Simulation summary

Task: estimate the HSE06 hybrid DFT result for a random substitutional alloy of CuMo$_{0.5}$W$_{0.5}$O$_{4}$ (P$\bar{1}$).
Answer: calculated electronic band gap 3.30 eV

Q: What does r2SCAN meta-GGA give for a (1 0 0)-oriented cubic V$_{4}$SiSe$_{4}$S$_{4}$ surface (F$\bar{4}$3m) (2 Se termination above 2 S, from the bulk band edges)?
A: The VBM depth below vacuum is 5.31 eV.

Task: estimate the r2SCAN+rVV10 with HSE06 band edges result for the Li$_{\mathrm{Cd}}$ defect in tetragonal ordered Hg$_{0.75}$Cd$_{0.25}$S (I$\bar{4}$2m).
Answer: (+/−) defect level above the top of the valence band 0.18 eV and (+/−) defect level below the bottom of the conduction band 0.64 eV

Q: What does r2SCAN+rVV10 with HSE06 band edges give for Se vacancy in Sb8Se9S3 (P-1) (site 2i at 0.02 0.31 0.79) (remark: further charges may be stable)?
A: The (2+/0) defect level above the top of the valence band is 0.81 eV and the (2+/0) defect level below the bottom of the conduction band is 0.67 eV.